First-principles data

hybrid DFT (HSE06) run on V_C close to the interface between nitrided SiO2 and the polar faces of 4H-SiC, 5.8 Å into the 4H-SiC from interface 2, the C face, (000-1), of 4H-SiC against nitrided SiO2, at a site bonded to 4 Si (remark: one site in one model; a metastable level; this method missed its lab check) finished: defect level (0/-1) above EV of 4H-SiC = 2.82 eV, EC − E(0/-1) for 4H-SiC = 0.31 eV, thermodynamic transition level ε(0/-1) relative to the valence band maximum of amorphous SiO2 = 5.16 eV, Ec − E(0/-1), amorphous SiO2 = 2.31 eV, defect level (-1/-2) above EV of 4H-SiC = 2.75 eV, EC − E(-1/-2) for 4H-SiC = 0.38 eV